Computed values

1. 3R-moly disulfide, nanosheet, 5 ML: PBE+D3(BJ) hole mass (harmonic mean over directions) 0.689 m_e